When (2×1) Si(100) with H on every dimer atom, one each, after 6.8 nm⁻² of the H is displaced by Cl (1.18 nm² surface cell) is calculated with r2SCAN+rVV10 (remark: from a provisional projection), the initial-state average ICOHP of the back bonds to Si left unbroken, for surface Si that gains 1 added Cl neighbors is -5.35 eV and the ⟨ICOHP⟩ of intact Si–Si backbonds, after modification, surface Si with 1 added Cl is -5.29 eV.